First-principles data

Formula; Space group; Functional; net magnetization [μ_B/atom]
rhombohedral NaU₃O₈; R-3; r2SCAN+U; 0.25
orthorhombic MoCr₂C₂; Cmcm; DFT-r2SCAN; 0.00
monoclinic TlMnO(OH)₃; C2; r2SCAN+rVV10; 0.00
orthorhombic Te₂I; Pmmm; r2SCAN+rVV10; 0.00